Simulation summary

non-crystalline SiO₂ with 4.1 surface OH groups per square nanometer, reaction Mo(cht)(CO)3 → Mo(cht)(CO)2* + CO (Mo(cht)(CO)3 = tricarbonyl(cycloheptatriene)molybdenum) at a full inhibitor layer of butylphosphonic acid (bound by BuPO3H2 + OH* → PC4H10O3* + H2O; 3.4 per nm²), less one molecule per cell,, lateral cell area 1.45 nm², under 10 Pa of gas by transition-state theory on r2SCAN+rVV10 (remark: not checked against measurements; a spectator ligand has slipped on or left its metal; from a constrained structure, not a true saddle; one patch of a glass that a learned potential made; the slab has a lower form; with estimated vibrations) → log10 of the net rate per site in s⁻¹ at 150 °C, ignoring competing reactions -20.1, log10 of the net rate per site in s⁻¹ at 250 °C, ignoring competing reactions -16.5, log10 of the net rate per site in s⁻¹ at 350 °C, ignoring competing reactions -14.0
Si [Fd-3m], intrinsic stacking fault on (111) by LDA on r2SCAN geometries → planar fault energy 36.2 mJ/m²
InGaZnO₄ in a low-density amorphous state at 4.75 g/cm³, 13 non-hydroxyl O atoms (those within 4 Å of the defect) at interstitial H (charge +1; as a hydroxyl; nearest metals Zn at 2.4 Å, In at 2.5 Å, Zn at 2.8 Å, Zn at 2.9 Å and Ga at 3.2 Å) by DFT (r2SCAN) (remark: not checked against measurements; a learned potential made the glass; includes a lasting rearrangement of the glass; without the cell's charged background, about 0.2 eV higher per unit of positive charge) → mean O 1s binding energy shift in the initial-state approximation, relative to the same atoms without the defect -0.01 eV
SiH₃OH on the (111) surface of molybdenum by rev-vdW-DF2 → minimum adsorbate–surface O–Mo distance 2.25 Å, minimum adsorbate–surface Si–Mo distance 2.50 Å, minimum adsorbate–surface H–Mo distance 1.86 Å, d(O–H) in the adsorbate 0.97 Å, d(O–Si) in the adsorbate 1.76 Å, longest Si-H bond length in the adsorbate 1.81 Å
orthorhombic ordered Hf₀.₅Zr₀.₅O₂ [No. 65], Taᵢ, growth conditions chosen to minimise the dopant's formation energy, Ta chemical potential 0 eV referenced to the element by r2SCAN with HSE06 band edges (remark: a lower state may be missing; not checked against measurements) → formation energy (charge +3, Fermi level at VBM) -7.66 eV, formation energy (charge +2, Fermi level at VBM) -3.68 eV, formation energy (charge +1, Fermi level at VBM) 0.32 eV, formation energy (charge 0, Fermi level at VBM) 4.49 eV, formation energy (charge -1, Fermi level at VBM) 8.93 eV, formation energy (charge -2, Fermi level at VBM) 13.80 eV
hexagonal AlN [No. 186], Na occupying an interstitial site at the IDB* polarity inversion boundary parallel to (10-10), in the q = +1 charge state by HSE06 on r2SCAN geometries (remark: not checked against measurements) → segregation energy for the most stable site in the planar fault, with negative values meaning binding -1.245 eV
bulk cubic P-43m HfO2 by r2SCAN+rVV10 (remark: not checked against measurements) → volume per cation 32.45 Å³, energy above the bulk monoclinic (P21/c) polymorph 152.1 meV per cation
amorphous Si3N4 with 4.3 NH2 and 4.3 NH per nm², reaction [C4H7O2]* + Ru(tmm)(CO)3 → [C4H7O2]Ru(tmm)(CO)2* + CO (Ru(tmm)(CO)3 = tricarbonyl(trimethylenemethane)ruthenium) at a full inhibitor layer of butanoic acid (bound by nPrCOOH + NH2* → C4H7O2* + NH3; 4.3 per nm²), less one molecule per cell,, 1.16 nm² cell, gas at 10 Pa by transition-state theory on ωB97M-V//r2SCAN+rVV10 (remark: not checked against measurements; an unconfirmed saddle; its edge-sharing tetrahedra may be unusually reactive; one patch of a glass that a learned potential made; the slab has a lower form; with estimated vibrations) → activation energy of the reaction from the adsorbed state, from the local Arrhenius slope at 250 °C 1.98 eV, base-10 logarithm of the unimolecular rate constant from the adsorbed state in s⁻¹ at 250 °C -5.6, log kb (base 10, backward reaction, s⁻¹) at 250 °C 8.5, base-10 logarithm of the reactive sticking coefficient, 250 °C -17.9